Task: estimate the GFN1-xTB (tight binding) result for wurtzite aluminum arsenide (-0.75% axial strain in the [1-100] direction).
Answer: wavenumber of the lowest-lying optical phonon at the Brillouin zone centre (negative if imaginary) 36.87 cm⁻¹

Q: What does SevenNet-0+D3(BJ) (machine-learned potential) give for a two-dimensional crystal of lead monoxide (PbO) (uniaxial Δa/a<sub>0</sub> = +1%, with a the shortest lattice vector)?
A: The wavenumber of the lowest-lying optical phonon at the Brillouin zone centre (negative if imaginary) is -25.50 cm⁻¹.